DFT results

Zn2Y3InGe2N8 (C2) by HSE (remark: doubtful: it includes the strain energy of another functional's geometry) -> mixing energy relative to ZnY2GeN4 and ZnIn2GeN4 in the I-42m structure -5.374 meV/atom